Simulation summary

Q: What does r2SCAN+rVV10 give for Tl2WO2F4 (space group C2, no. 5)?
A: The calculated smallest direct band-gap energy E_g,dir is 4.03 eV.

Q: What does HSEsol give for Ag2TeSe2S (space group Cmc21, no. 36)?
A: The calculated smallest direct band-gap energy E_g,dir is 1.87 eV, the calculated E_g (with SOC) is 1.80 eV, the density ρ is 5.83 g/cm³ and the E_compound − E_competing phases is 10 meV/atom.